Computed values

Compound & Space group & Functional & Elastic Debye temperature [K] \\
\hline
SnCdLi2S4 & No. 121 & PBEsol+D3 & 253.0 \\
LiZnN & P21/c & SevenNet-l3i5+D3(BJ) (machine-learned potential) & 435.0 \\